Computed values

- SiO2 on the polar faces of 4H-SiC (model 3), Si atom (bonded to 3 O at 1.67 to 1.78 Å and 2 C at 1.95 to 2.09 Å; bonded to the added C; 1.2 Å into the amorphous SiO2 from the interface at the C face (000-1) of 4H-SiC) at interstitial C (charge -1; spin moment 1 μB; 0.4 Å into the amorphous SiO2 from the interface at the C face (000-1) of 4H-SiC) in a stack: PBEsol ΔSCF on HSE06 geometries (remark: atoms' shifts narrowly missed their lab check; one small model of the interface; a lower structure may be missing; the frozen core made Si's shifts 12% too large in test molecules; not converged with the cell's size) Si 2p initial-state shift referenced to the same atom without the defect -0.80 eV
- 4H-SiC, nearest-neighbor v_C–v_Si pair, 4H polytype, charge -2, on the Si site with 4 C at 1.88 to 1.89 Å and the C site with 4 Si at 1.88 to 1.90 Å, atom: Si with 3 C at 1.88 Å, 1.9 Å from the defect: r2SCAN ΔSCF (remark: such values missed their lab check; the frozen core may make Si's shifts 10 to 20% too large) initial-state Si 2p binding-energy shift with respect to the corresponding site in the pristine crystal 0.04 eV
- SiO2/Si0.75Ge0.25(001) stack with the Si0.75Ge0.25 coherently strained to silicon, Si atom (bonded to 1 F at 1.58 Å and 3 O at 1.58 to 1.62 Å; bonded to the added F; 4.4 Å into the amorphous SiO2 from the interface) at an O vacancy with added F (charge 0; spin moment 1 μB; 3.8 Å into the amorphous SiO2 from the interface) in a stack: PBEsol ΔSCF on HSE06 geometries (remark: atoms' shifts narrowly missed their lab check; one small model of the interface; the alloy is an ordered stand-in; the frozen core made Si's shifts 12% too large in test molecules; includes this model's interface dipole) initial-state (IS) core-level shift ΔEIS of Si 2p, with the mean binding energy inside the defect-free Si0.75Ge0.25 taken as zero 1.62 eV, core-hole screening term in the silicon 2p photoemission shift from the mean line inside the Si0.75Ge0.25 before the defect is introduced 2.43 eV
- Si(001) with an overlayer of SiO2 (model 3), Si atom (bonded to 2 O at 1.64 to 1.65 Å and 2 Si at 2.32 to 2.35 Å; 0.6 Å from the defect's centre; 0.9 Å into the Si from the interface) at a regular Si-Si bond with added F (charge 0; spin moment 1 μB; 0.5 Å into the Si from the interface) in a stack: PBEsol ΔSCF on HSE06 geometries (remark: atoms' shifts narrowly missed their lab check; one small model of the interface; the passivant doesn't stay bonded at the defect; the named bond stays whole, and another breaks; the frozen core made Si's shifts 12% too large in test molecules) Si 2p initial-state shift referenced to the same atom without the defect 0.14 eV, final-state relaxation contribution to the Si 2p BE shift vs. the same atom with no defect -0.03 eV